Computed values

Calculations on IrPt$_{2}$Si$_{4}$ (C2/m) with vdW-DF-C09 yield a density of states within about 0.2 eV of the Fermi level of 0.242 states/eV per atom. With AM05, we obtain for V$_{3}$Mo$_{3}$Ge$_{2}$ (Pmm2) a density of states within about 0.2 eV of the Fermi level of 0.420 states/eV per atom. Calculations on Nb$_{2}$TaC$_{2}$ (C2/c) with AM05 yield a density of states within about 0.2 eV of the Fermi level of 0.380 states/eV per atom. With DFT (LDA), we obtain for rock-salt GaTe (Fm-3m) (at 6 GPa) a density of states within about 0.2 eV of the Fermi level of 0.334 states/eV per atom and a mean Fermi velocity of 13.32 10⁵ m/s. With HSE12, we obtain for Sr$_{4}$AuZn$_{3}$ (Pmm2) a density of states within about 0.2 eV of the Fermi level of 0.632 states/eV per atom. With DFT-PBEsol, we obtain for Y2Ir2Co (Immm) (at 5 GPa) a density of states within about 0.2 eV of the Fermi level of 1.045 states/eV per atom, a spin polarisation near the Fermi level of -44.45 %, a largest spin moment on one atom of 1.030 μB, a magnetocrystalline anisotropy (positive for an easy axis) of 0.342 meV/atom, a magnetocrystalline anisotropy per volume (positive for an easy axis) of 3.025 MJ/m³ and an orbital moment of the most magnetic element of 0.103 μB. Calculations on TaAl$_{2}$ (Fddd) with AM05 yield a density of states within about 0.2 eV of the Fermi level of 0.995 states/eV per atom. Calculations on Sn$_{7}$C$_{3}$ (Cm) with DFT-r2SCAN (remark: doubtful) yield a density of states within about 0.2 eV of the Fermi level of 0.186 states/eV per atom. Calculations on 1T''-vanadium ditelluride (C2/m) with r2SCAN+D3(BJ) yield a density of states within about 0.2 eV of the Fermi level of 0.508 states/eV per atom. With DFT-PBEsol, we obtain for VPd2 (Immm) a density of states within about 0.2 eV of the Fermi level of 0.814 states/eV per atom and a mean Fermi velocity of 4.071 10⁵ m/s. Calculations on Ba₂HfBiO₆ (No. 2) (under biaxial strain of -2.4% in the (010) plane) with DFT-r2SCAN yield a density of states within about 0.2 eV of the Fermi level of 0.238 states/eV per atom and a mean in-plane stress, positive in tension of -5.895 GPa. With DFT-PBEsol, we obtain for B11 TiAg ([110] axis strained uniaxially by -0.8%) a density of states within about 0.2 eV of the Fermi level of 0.485 states/eV per atom, an energy relative to the unstrained cell of 0.224 meV/atom and a uniaxial stress, positive in tension of -0.561 GPa. With DFT (LDA), we obtain for ZrTiSe2Te2 (P3m1) (at 4.5 GPa) a density of states within about 0.2 eV of the Fermi level of 0.383 states/eV per atom. With DFT-HSE06, we obtain for Pd$_{4}$AuAgSn$_{4}$ (Pm) a density of states within about 0.2 eV of the Fermi level of 0.267 states/eV per atom. Calculations on body-centered cubic silver (at 5 gigapascals) with SCC-DFTB (tight binding) yield a density of states within about 0.2 eV of the Fermi level of 0.340 states/eV per atom and a mean Fermi velocity of 11.66 10⁵ m/s. With DFT (LDA), we obtain for NbCu$_{3}$ (Pm$\bar{3}$m) a density of states within about 0.2 eV of the Fermi level of 1.784 states/eV per atom, a mean Fermi velocity of 1.945 10⁵ m/s and a spin polarisation near the Fermi level of -6.19 %. With SG4, we obtain for BaSbAs2 (C2/m) a density of states within about 0.2 eV of the Fermi level of 0.154 states/eV per atom. Calculations on TbPtC$_{2}$ (Amm2) with PBEsol+U yield a density of states within about 0.2 eV of the Fermi level of 0.307 states/eV per atom, a mean Fermi velocity of 3.843 10⁵ m/s, a spin polarisation near the Fermi level of 33.52 % and a largest spin moment on one atom of 5.949 μB. Calculations on Nb$_{5}$V$_{2}$ (I4/mmm) (ε$_{biax}$ = -3.6% in the (001) plane) with v2-sregTM (remark: doubtful: the average over energy may be far from the value at the Fermi level itself, and can even change the other way) yield a density of states within about 0.2 eV of the Fermi level of 1.478 states/eV per atom. Calculations on CuGe4Se3Te2 (I4mm) (at 2 GPa) with DFT-r2SCAN yield a density of states within about 0.2 eV of the Fermi level of 0.359 states/eV per atom. Calculations on CoNi$_{4}$Cu$_{3}$ (Cmmm) (with the lattice vectors of CoNi$_{4}$Ag$_{3}$) with HISS yield a density of states within about 0.2 eV of the Fermi level of 0.294 states/eV per atom, a spin polarisation near the Fermi level of -8.65 % and a largest spin moment on one atom of 2.045 μB. With DFT (LDA), we obtain for tungsten mononitride (P6$_{3}$/mmc) a density of states within about 0.2 eV of the Fermi level of 0.516 states/eV per atom. With DFT-PBEsol, we obtain for Ag2O (R-3m) (+3.6% biaxial strain in the (0001) plane, other dimensions held) a density of states within about 0.2 eV of the Fermi level of 0.718 states/eV per atom, an energy relative to the unstrained cell of 21.46 meV/atom and a mean in-plane stress, positive in tension of 6.661 GPa. With vdW-DF-cx, we obtain for WRh$_{3}$ (P6$_{3}$/mmc) a density of states within about 0.2 eV of the Fermi level of 0.762 states/eV per atom.